With BEEF-vdW on rescaled rev-vdW-DF2 geometries, we obtain for subsurface O interstitial at the Al-terminated Al3Ti(110) surface (oxygen overlayer of 5.7 atoms/nm² (4 per cell), most loosely bound atom at its most stable interstitial site within a depth of 2.15 Å, others left adsorbed) (remark: the same calculation in rev-vdW-DF2 missed its lab check on pure metals; reference state: metastable, as a structure with another adatom moved lies lower) a ΔE vs. O(ads) of 0.36 eV.
With HSE06 on r2SCAN geometries, we obtain for an O atom (bonded to 2 In, 1 Ga and 1 Zn; 3.45 Å from the defect) at interstitial H (charge -1; as H on metal; nearest metals Zn at 1.6 Å, Zn at 1.8 Å, Ga at 2.8 Å, Ga at 3.0 Å and In at 3.1 Å) in amorphous InGaZnO4 (cooled at 3 K/ps) (remark: such values missed their lab check; a learned potential made the glass; usually not the lowest form at this charge) a ¹⁷O quadrupole coupling constant (C_Q) of 2.30 MHz.
Calculations on the reaction Mo(CO)2(N2)(g) + e⁻ → Mo(CO)2⁻(g) + N2⁺(g) + e⁻ with CCSD(T)//ωB97X-D3(BJ) (remark: not checked against measurements; some of this molecule's thresholds have a large triples correction) yield an Eth (thermochemical, 0 K) of 15.34 eV.
Calculations on gaseous Ru(acac)⁺ (triplet, cation of: (acetylacetonato)ruthenium) with B2GP-PLYP-D3(BJ)//ωB97X-D3(BJ) yield a quintet–triplet electronic energy gap (EQ − ET) of 0.39 eV.
With RPBE//rev-vdW-DF2, we obtain for the reaction ZrCpCl2* → ZrCpCl* + Cl* on Si-terminated ZrSi2(021) (axes c < a < b) a transition-state energy relative to the adsorbed reactant of 0.80 eV.
Calculations on the gas-phase dissociative ionization e⁻ + SbHMe → SbMe⁺ + H + 2 e⁻ with ωB97M-V//ωB97X-D3(BJ) (remark: not checked against measurements) yield an Eth (thermochemical, 0 K) of 10.51 eV.
Calculations on Al-doped monoclinic HfO2 (P21/c) with Al on 12.5% of cation sites and charge-compensating vacancies on 3.12% of O sites (polar-phase (001) in-plane lattice, ε∥ = +2%, this phase in its lowest-energy epitaxial orientation, single quasirandom Hf28Al4O62 supercell) with r2SCAN+rVV10 (remark: not checked against measurements) yield a theoretical bandgap (counting any defect levels) of 4.23 eV.
With r2SCAN+rVV10//rev-vdW-DF2, we obtain for the reaction Al(CH3)3* → Al(CH3)2* + CH3* on Al/Ni-terminated NiAl(110) precovered with 8.5 CO per nm² (cell cross-section 0.94 nm^2) (remark: the same calculation in rev-vdW-DF2 missed its lab check on clean surfaces' barriers; it may split as it lands; the barrier may be far too high, as the top wasn't joined to the reactant; no saddle, as the path falls straight to the products) a maximum energy along the proposed reaction path, relative to the adsorbed reactant of 0.30 eV.
Calculations on bis(ethylcyclopentadienyl)ruthenium adsorbed on a full inhibitor layer of trichloro(propyl)silane (bound by Si(nPr)Cl3 → SiC3H7Cl2* + Cl*; 2.0 per nm²) on clean copper (111) surface (1.48 nm² surface unit cell, gas-phase pressure of 10 Pa) with transition-state theory on r2SCAN+rVV10 (remark: not checked against measurements; with estimated vibrations) yield a log10 θeq of the intact molecule at 250 °C, neglecting reactions of -7.0.
With PBEsol on HSE06 geometries, we obtain for H_i–P_Si in low quartz (silica) (charge +1, spin 1/2, about C1 symmetry, nucleus: H with 1 O at 0.96 Å, part of the defect, 3.22 Å from the atom with the most spin) (remark: this charge is never the stable one) a ¹H isotropic hyperfine coupling constant of -0.04 MHz, a ¹H dipolar hyperfine coupling T (A∥ = a_iso + 2T) of 1.30 MHz and an atomic spin population (Voronoi partitioning) of 0.001 electrons.
With RPBE on r2SCAN+rVV10 geometries, we obtain for a shorted capacitor of wurtzite AlN (0001) between N-ended HfN(111) electrodes (8 cation planes thick, rock-salt HfN strained to fit the film, abrupt single-domain model) (remark: the same calculation in HSE06 missed its lab check) an electron barrier height for polarization directed away from the interface of 0.81 eV, a Φn (P pointing toward the interface) of 2.38 eV, a p-type SBH (polarization away from the interface) of 3.57 eV and a p-type Schottky barrier with polarisation pointing towards the interface of 2.00 eV.
Calculations on Y-for-Al substitution at the (10-10) 180° domain wall of wurtzite-structure AlN (IDB* boundary (zigzag), defect carrying charge 0, sheet density of one defect per 93 Å², wall translated with a flat profile) with PBEsol on r2SCAN+rVV10 geometries (remark: not checked against measurements) yield an Ea for the wall step through the defect, easier direction of 2.966 eV, an energy barrier for the domain wall to step through the defect in the harder direction of 3.110 eV, an overall energy barrier for the domain wall to pass the defect, easier direction of 3.033 eV, an overall migration barrier of the domain wall past the defect in the harder direction of 3.110 eV and a pristine-wall migration barrier for the same area of wall of 2.868 eV.
Calculations on gaseous LaHCl2 (name: dichlorohydridolanthanum) with ωB97X-D3(BJ) yield a Hirshfeld charge q(La) of 0.93 e, a Hirshfeld charge q(H) of -0.27 e and a q_Hirshfeld per Cl atom of -0.33 e.
Calculations on an O atom (bonded to 3 In and 1 Zn at 2.15 to 2.39 Å) in amorphous indium-zinc oxide (5:1 In:Zn) (undefected host, quenched structure no. 2) with r2SCAN (remark: such values missed their lab check; a learned potential made the glass) yield a ¹⁷O quadrupole coupling constant (C_Q) of 1.69 MHz and an asymmetry ηQ of the quadrupole coupling tensor of 0.86.
With RPBE//r2SCAN+rVV10, we obtain for the etch step (*Ge)(*GeH)2GeH + H2O(g) → (*Ge)(*GeH)GeH(OH) + *GeH2 (H2O breaking the Ge-Ge chain bond) on H/Ge(110) at a coverage of one H on every top-layer Ge atom (supercell cross-section 1.36 nm²) (remark: r2SCAN+rVV10 missed its lab check on barriers) an activation barrier relative to the adsorbed reactants of 2.12 eV, a barrier height relative to the separated reactants of 2.17 eV, a reverse activation barrier of 0.71 eV and an overall forward barrier (maximum energy rise between any two states in reaction order) of 2.17 eV.
With binary-encounter-Bethe (BEB) theory on Hartree-Fock orbitals with an ωB97M-V threshold, we obtain for gaseous Co(C2H4) (name: (ethylene)cobalt) (remark: not checked against measurements; its ionization threshold is unsure; Hartree-Fock's electronic state may differ from DFT's; a ground state's spin is unsure; spin-contaminated) a total electron-impact ionization cross section Q_ion(8 eV) of 0.756 Å², a total electron-impact ionization cross section Q_ion(10 eV) of 1.54 Å², a total electron-impact ionization cross section Q_ion(12 eV) of 2.28 Å², a total electron-impact ionization cross section Q_ion(15 eV) of 3.27 Å², a total electron-impact ionization cross section Q_ion(20 eV) of 4.89 Å² and a total electron-impact ionization cross section Q_ion(30 eV) of 7.09 Å².